DFT results

RPBE//r2SCAN+rVV10 predicts that the reaction O-H* + B(OEt)3 → O-B(OEt)2* + EtOH (first ligand exchange) on SiO2(101) surface (α-cristobalite) bearing 4.9 OH/nm² as single silanols (in-plane supercell area 1.63 nm²) (remark: r2SCAN+rVV10 missed its lab check on barriers; a higher saddle may lie on the way) has an activation barrier relative to the adsorbed state of 1.42 eV, an energy of the transition state above the separated reactants of 1.54 eV, an E_a,rev (from adsorbed products) of 0.95 eV and an overall barrier height, largest energy difference between any state and a later, higher one, counting desorption of 1.54 eV.